Calculated properties

At the r2SCAN level, scheelite-type ZrGeO4 shows a Debye-averaged speed of sound of 4.48 km/s, a max. P-wave velocity VP over all directions of 8.54 km/s, a minimum sound velocity over all directions of 3.63 km/s, a polycrystalline acoustic impedance of 46.4 MRayl and a minimum lattice thermal conductivity at 300 K (Cahill model) of 1.39 W/m·K.

At the r2SCAN level, Er2Si2O7 (C2/m) shows a Debye-averaged speed of sound of 3.67 km/s, a max. P-wave velocity VP over all directions of 7.60 km/s, a minimum sound velocity over all directions of 2.56 km/s, a polycrystalline acoustic impedance of 38.4 MRayl and a minimum lattice thermal conductivity at 300 K (Cahill model) of 1.13 W/m·K.

At the r2SCAN+U level, TiV2O4 (Fd-3m) shows a Debye-averaged speed of sound of 4.31 km/s, a max. P-wave velocity VP over all directions of 7.76 km/s, a minimum sound velocity over all directions of 3.77 km/s, a polycrystalline acoustic impedance of 35.3 MRayl and a minimum lattice thermal conductivity at 300 K (Cahill model) of 1.33 W/m·K.

According to r2SCAN, α-PbO2-type TiO2 has a Debye-averaged speed of sound of 5.19 km/s, a max. P-wave velocity VP over all directions of 9.75 km/s, a minimum sound velocity over all directions of 4.09 km/s, a polycrystalline acoustic impedance of 39.1 MRayl and a minimum lattice thermal conductivity at 300 K (Cahill model) of 1.51 W/m·K.

According to r2SCAN, MgPt3O6 (Cmmm) has a Debye-averaged speed of sound of 3.04 km/s, a max. P-wave velocity VP over all directions of 6.00 km/s, a minimum sound velocity over all directions of 1.73 km/s, a polycrystalline acoustic impedance of 57.5 MRayl and a minimum lattice thermal conductivity at 300 K (Cahill model) of 1.06 W/m·K.

According to r2SCAN, Zn2GeS4 (I-42m, No. 121) has a Debye-averaged speed of sound of 2.99 km/s, a max. P-wave velocity VP over all directions of 5.25 km/s, a minimum sound velocity over all directions of 2.02 km/s, a polycrystalline acoustic impedance of 17.7 MRayl and a minimum lattice thermal conductivity at 300 K (Cahill model) of 0.69 W/m·K.

According to r2SCAN, ScGa(BO3)2 (R-3, No. 148) has a Debye-averaged speed of sound of 5.40 km/s, a max. P-wave velocity VP over all directions of 10.00 km/s, a minimum sound velocity over all directions of 4.13 km/s, a polycrystalline acoustic impedance of 36.9 MRayl and a minimum lattice thermal conductivity at 300 K (Cahill model) of 1.62 W/m·K.

According to r2SCAN, Na2PO3 (C2/m) has a Debye-averaged speed of sound of 3.32 km/s, a max. P-wave velocity VP over all directions of 6.93 km/s, a minimum sound velocity over all directions of 2.33 km/s, a polycrystalline acoustic impedance of 14.4 MRayl and a minimum lattice thermal conductivity at 300 K (Cahill model) of 1.02 W/m·K.

At the r2SCAN level, Ni2FeSbO6 (R3, No. 146) shows a Debye-averaged speed of sound of 4.20 km/s, a max. P-wave velocity VP over all directions of 7.29 km/s, a minimum sound velocity over all directions of 3.67 km/s, a polycrystalline acoustic impedance of 44.5 MRayl and a minimum lattice thermal conductivity at 300 K (Cahill model) of 1.35 W/m·K.

According to r2SCAN+U, YCr(BO3)2 (R-3, No. 148) has a Debye-averaged speed of sound of 4.70 km/s, a max. P-wave velocity VP over all directions of 9.44 km/s, a minimum sound velocity over all directions of 3.38 km/s, a polycrystalline acoustic impedance of 34.4 MRayl and a minimum lattice thermal conductivity at 300 K (Cahill model) of 1.46 W/m·K.

At the r2SCAN level, K3Y(BO3)2 (Pnnm, No. 58) shows a Debye-averaged speed of sound of 2.28 km/s, a max. P-wave velocity VP over all directions of 7.92 km/s, a minimum sound velocity over all directions of 1.07 km/s, a polycrystalline acoustic impedance of 17.9 MRayl and a minimum lattice thermal conductivity at 300 K (Cahill model) of 0.90 W/m·K.

At the r2SCAN level, Mg2Si5N8 (Cc, No. 9) shows a Debye-averaged speed of sound of 6.79 km/s, a max. P-wave velocity VP over all directions of 10.76 km/s, a minimum sound velocity over all directions of 5.79 km/s, a polycrystalline acoustic impedance of 30.6 MRayl and a minimum lattice thermal conductivity at 300 K (Cahill model) of 1.60 W/m·K.

According to r2SCAN, MgTeO4 (P21/c, No. 14) has a Debye-averaged speed of sound of 4.61 km/s, a max. P-wave velocity VP over all directions of 8.33 km/s, a minimum sound velocity over all directions of 2.91 km/s, a polycrystalline acoustic impedance of 38.5 MRayl and a minimum lattice thermal conductivity at 300 K (Cahill model) of 1.37 W/m·K.

At the r2SCAN+U level, CuV5O12 (copper vanadium oxide) (C2, No. 5) shows a Debye-averaged speed of sound of 3.38 km/s, a max. P-wave velocity VP over all directions of 6.21 km/s, a minimum sound velocity over all directions of 2.71 km/s, a polycrystalline acoustic impedance of 20.3 MRayl and a minimum lattice thermal conductivity at 300 K (Cahill model) of 1.02 W/m·K.

According to r2SCAN, TiSiO4 (Cmmm) has a Debye-averaged speed of sound of 6.66 km/s, a max. P-wave velocity VP over all directions of 12.37 km/s, a minimum sound velocity over all directions of 4.14 km/s, a polycrystalline acoustic impedance of 45.4 MRayl and a minimum lattice thermal conductivity at 300 K (Cahill model) of 1.74 W/m·K.

At the r2SCAN level, Sc3CrO6 (scandium chromium oxide) (R-3, No. 148) shows a Debye-averaged speed of sound of 5.10 km/s, a max. P-wave velocity VP over all directions of 9.00 km/s, a minimum sound velocity over all directions of 4.13 km/s, a polycrystalline acoustic impedance of 35.7 MRayl and a minimum lattice thermal conductivity at 300 K (Cahill model) of 1.43 W/m·K.

According to r2SCAN, Gd4O4Se3 (Amm2, No. 38) has a Debye-averaged speed of sound of 2.37 km/s, a max. P-wave velocity VP over all directions of 5.09 km/s, a minimum sound velocity over all directions of 0.99 km/s, a polycrystalline acoustic impedance of 32.4 MRayl and a minimum lattice thermal conductivity at 300 K (Cahill model) of 0.64 W/m·K.

According to r2SCAN+U, VO (vanadium oxide) (Pmmn, No. 59) has a Debye-averaged speed of sound of 4.69 km/s, a max. P-wave velocity VP over all directions of 9.05 km/s, a minimum sound velocity over all directions of 3.33 km/s, a polycrystalline acoustic impedance of 42.1 MRayl and a minimum lattice thermal conductivity at 300 K (Cahill model) of 1.47 W/m·K.

At the r2SCAN level, orthorhombic SrZrO3 (Pnma, No. 62) shows a Debye-averaged speed of sound of 4.52 km/s, a max. P-wave velocity VP over all directions of 7.27 km/s, a minimum sound velocity over all directions of 3.81 km/s, a polycrystalline acoustic impedance of 38.9 MRayl and a minimum lattice thermal conductivity at 300 K (Cahill model) of 1.20 W/m·K.

At the r2SCAN+rVV10 level, CdAs2 (cadmium arsenide) (I4122, No. 98) shows a Debye-averaged speed of sound of 2.12 km/s, a max. P-wave velocity VP over all directions of 4.14 km/s, a minimum sound velocity over all directions of 1.01 km/s, a polycrystalline acoustic impedance of 21.2 MRayl and a minimum lattice thermal conductivity at 300 K (Cahill model) of 0.47 W/m·K.

According to r2SCAN, La2SnTe (lanthanum tin telluride) (C2/c, No. 15) (remark: metallic, and in good metals electrons carry most of the heat) has a Debye-averaged speed of sound of 2.32 km/s, a max. P-wave velocity VP over all directions of 4.47 km/s, a minimum sound velocity over all directions of 1.69 km/s, a polycrystalline acoustic impedance of 23.2 MRayl and a minimum lattice thermal conductivity at 300 K (Cahill model) of 0.40 W/m·K.

At the r2SCAN level, BaY2PdO5 (barium yttrium palladium oxide) (P4/mbm, No. 127) shows a Debye-averaged speed of sound of 3.58 km/s, a max. P-wave velocity VP over all directions of 6.68 km/s, a minimum sound velocity over all directions of 2.68 km/s, a polycrystalline acoustic impedance of 39.9 MRayl and a minimum lattice thermal conductivity at 300 K (Cahill model) of 1.03 W/m·K.

At the r2SCAN+D3 level, SbSeI (Pnma, No. 62) shows a Debye-averaged speed of sound of 1.47 km/s, a max. P-wave velocity VP over all directions of 3.19 km/s, a minimum sound velocity over all directions of 1.03 km/s, a polycrystalline acoustic impedance of 13.7 MRayl and a minimum lattice thermal conductivity at 300 K (Cahill model) of 0.28 W/m·K.

At the r2SCAN level, HgGaSbTe (R3m, No. 160) shows a Debye-averaged speed of sound of 2.02 km/s, a max. P-wave velocity VP over all directions of 3.75 km/s, a minimum sound velocity over all directions of 1.48 km/s, a polycrystalline acoustic impedance of 22.6 MRayl and a minimum lattice thermal conductivity at 300 K (Cahill model) of 0.38 W/m·K.

At the r2SCAN+rVV10 level, Mg2ZnO3 (P-3m1) shows a Debye-averaged speed of sound of 5.23 km/s, a max. P-wave velocity VP over all directions of 8.63 km/s, a minimum sound velocity over all directions of 4.03 km/s, a polycrystalline acoustic impedance of 39.2 MRayl and a minimum lattice thermal conductivity at 300 K (Cahill model) of 1.58 W/m·K.

According to r2SCAN+rVV10, ordered Mg0.5Zn0.5Te0.5Se0.5 (R3m, No. 160) has a Debye-averaged speed of sound of 2.33 km/s, a max. P-wave velocity VP over all directions of 4.46 km/s, a minimum sound velocity over all directions of 1.62 km/s, a polycrystalline acoustic impedance of 18.6 MRayl and a minimum lattice thermal conductivity at 300 K (Cahill model) of 0.49 W/m·K.

At the r2SCAN level, Ga2SnTe (gallium tin telluride) (I-42d, No. 122) shows a Debye-averaged speed of sound of 2.45 km/s, a max. P-wave velocity VP over all directions of 4.08 km/s, a minimum sound velocity over all directions of 1.79 km/s, a polycrystalline acoustic impedance of 20.6 MRayl and a minimum lattice thermal conductivity at 300 K (Cahill model) of 0.46 W/m·K.

At the r2SCAN level, GaSiO3 (P-31m, No. 162) shows a Debye-averaged speed of sound of 4.77 km/s, a max. P-wave velocity VP over all directions of 8.95 km/s, a minimum sound velocity over all directions of 3.43 km/s, a polycrystalline acoustic impedance of 33.4 MRayl and a minimum lattice thermal conductivity at 300 K (Cahill model) of 1.38 W/m·K.

According to r2SCAN, MgAl2SiN4 (Pmn21, No. 31) has a Debye-averaged speed of sound of 6.86 km/s, a max. P-wave velocity VP over all directions of 11.05 km/s, a minimum sound velocity over all directions of 5.78 km/s, a polycrystalline acoustic impedance of 34.1 MRayl and a minimum lattice thermal conductivity at 300 K (Cahill model) of 1.64 W/m·K.

According to r2SCAN, La2Si3O9 (P63/m, No. 176) has a Debye-averaged speed of sound of 3.08 km/s, a max. P-wave velocity VP over all directions of 5.16 km/s, a minimum sound velocity over all directions of 2.49 km/s, a polycrystalline acoustic impedance of 20.6 MRayl and a minimum lattice thermal conductivity at 300 K (Cahill model) of 0.89 W/m·K.

According to r2SCAN, ordered CdGeAs0.5P1.5 (C2, No. 5) has a Debye-averaged speed of sound of 3.05 km/s, a max. P-wave velocity VP over all directions of 5.34 km/s, a minimum sound velocity over all directions of 2.15 km/s, a polycrystalline acoustic impedance of 24.1 MRayl and a minimum lattice thermal conductivity at 300 K (Cahill model) of 0.67 W/m·K.

At the r2SCAN+rVV10 level, MgAl2O4 spinel (Fd-3m) shows a Debye-averaged speed of sound of 5.97 km/s, a max. P-wave velocity VP over all directions of 10.66 km/s, a minimum sound velocity over all directions of 4.13 km/s, a polycrystalline acoustic impedance of 35.2 MRayl and a minimum lattice thermal conductivity at 300 K (Cahill model) of 1.66 W/m·K.